{"formula": "Ca3 Ce1 Pt4(100) surface", "sg": "No. 139", "xc": "RPBE", "energy of hydrogen adsorption with the revised Perdew–Burke–Ernzerhof (RPBE) functional [eV]": -0.02}
{"formula": "In32 P31 S1(211) surface", "sg": "No. 215", "xc": "r2SCAN+rVV10", "surface energy per unit area [J/m^2]": 1.00}
{"formula": "ytterbium", "sg": "No. 225", "case": "no spin", "xc": "r2SCAN", "D_calc [g/cm3]": 8.18, "atomisation energy per atom [eV per atom]": 2.02, "DOS at the Fermi level [per eV per atom]": 0.754, "experimental value": "Yb (Fm-3m): cohesive energy = 152.1 kJ/mol (enthalpy of sublimation); Yb (fcc, Fm-3m): density = 7 g/cm³"}
{"formula": "Ba5Ru2O10", "sg": "P63/mmc", "xc": "r2SCAN", "net magnetic moment μ [μ_B/atom]": 0.00}
{"formula": "Cr1 Ni2 Te3", "sg": "No. 11", "xc": "r2SCAN+rVV10", "degree of elongation of the equilibrium particle shape": 1.06, "flatness of the equilibrium crystal habit": 3.22, "area fraction of the dominant facet family in the Wulff shape [%]": 58, "area-weighted mean surface energy from the Wulff construction [J/m^2]": 0.43, "5 nm particle formation energy [eV per atom]": -0.143, "particle sphericity from the Wulff construction": 0.73}
{"formula": "Au3 La1 Y1", "sg": "No. 63", "xc": "r2SCAN", "volume [Å^3/atom]": 24.3}
{"formula": "stannite Cu2ZnSiTe4", "sg": "I-42m", "case": "temperature: 300, doping: 20", "xc": "r2SCAN with spin-orbit coupling", "inertial (conductivity) effective mass at 300 K with 10²⁰ electrons/cm³ [m_e]": 0.28, "maximum n-type power factor at 300 K (τ = 10 fs) [μW/(cm K²)]": 4.3, "(S²σ)_max for electron doping along the highest-PF axis (CRTA, τ = 10 fs, T = 300 K) [μW/(cm K²)]": 4.8, "transport effective mass of holes for p = 10²⁰ cm⁻³ at 300 K [m_e]": 0.48, "maximum p-type power factor at 300 K (τ = 10 fs) [μW/(cm K²)]": 5.2, "best-axis power factor S²σ at optimal hole doping at 300 K for a relaxation time of 10 fs [μW/(cm K²)]": 5.4}
{"formula": "Ba1 Cu2 Sb2", "sg": "No. 129", "xc": "r2SCAN+rVV10", "rigidity modulus [GPa]": 32, "Young's modulus [GPa]": 82}
{"formula": "kesterite Li2CuPS4", "case": "gap: HSE06", "xc": "the Bethe-Salpeter equation (on r2SCAN's bands)", "Eb^BSE (lowest singlet exciton) [eV]": 0.422, "splitting between the lowest singlet and the lowest bright exciton [meV]": 157, "energy of the first non-dark singlet exciton relative to the lowest singlet [meV]": 0.000, "total oscillator strength of the lowest bright exciton [per nm³]": 0.59, "f_osc (first bright exciton, optimal polarization) [per nm³]": 1.8, "singlet–triplet energy gap ΔEST [meV]": 137.4}
{"formula": "zinc-blende GaSb", "sg": "F-43m", "xc": "DD-r2SCANH with spin-orbit coupling", "calculated energy band gap [eV]": 0.58, "experimental value": "band gap = 0.67 eV (zincblende, 300 K)"}
{"formula": "Fe1 S32 Ti15", "sg": "No. 8", "xc": "r2SCANh", "remark": "the magnetic order is undecided", "largest atomic magnetic moment [Bohr magnetons]": 3.52, "saturation magnetic polarisation Js [T]": 0.05}
{"formula": "F2 Se3 Sn1 Sr2(001) surface", "sg": "No. 62", "xc": "r2SCAN", "surface energy per unit area [J/m^2]": 0.36}